Computed values

r2SCAN+rVV10 gives the ligand transfer O* + PCl3 → O-PCl2* + Cl*, which hands Cl to a top Y atom (originally bonded to 5 O) on clean bixbyite Y2O3(111) (1.94 nm² cell) (remark: the ligand ends on another atom) a Cl-Y distance after reaction between the atoms meant to be bonded of 4.54 Å and a bond length of the newly formed P–O bond in the product state of 1.57 Å.
RPBE//rev-vdW-DF2 gives atomic O adlayer on Al/Ru-terminated RuAl(110) (1.01 nm² cell) (remark: not checked against measurements; the surface itself rearranges; at best metastable in rev-vdW-DF2; may be far too high, as forms that rebuild the surface were set aside) a mean formation energy per adsorbate at 15.8 per nm², against O2(g) of -2.36 eV.